DFT results

| Compound | Symmetry | System | Functional | Remark | Result |
|---|---|---|---|---|---|
| tetragonal intermetallic YCuBi₂ | No. 129 | (101) surface plane, t_film = 8.1 Å | mBEEF | doubtful: it includes the strain energy of another functional's geometry | surface energy 0.62 J/m² |
| rhombohedral intermetallic Ag₂CuAl₂ | No. 160 | (112̄0) surface plane, t_film = 7.1 Å | r2SCAN | - | surface energy 1.11 J/m² |
| Zr4CuC2N | R-3m | neutral Zr vacancy (3-fold site), 32-atom cell | BEEF-vdW | - | density of states within about 0.4 eV of the Fermi energy 0.501 states/eV per atom |
| tetragonal intermetallic FeCo₅Ga₄ | No. 123 | (110) surface plane, t_film = 8.0 Å | PBEsol | - | WF 4.94 eV |
| Cd2SeS | P-4m2 | - | WC | - | calculated VBM–CBM gap 0.62 eV |
| tetragonal potassium mercury tin selenide (K₂HgSnSe₄) | No. 121 | (001) surface plane, t_film = 10.4 Å | LDA | - | E_vac − E_VBM 5.49 eV |
| orthorhombic nickel boride (Ni₅B₃) | No. 69 | gold incorporated on the nickel sublattice (4-fold site), 1/20 substitution | optB88-vdW | - | density of states within about 0.4 eV of the Fermi energy 0.514 states/eV per atom |
| monoclinic K₂HgSeTe | No. 11 | - | r²SCAN+D3(BJ)-ATM | - | mean atomic volume 36.6 Å³ per atom |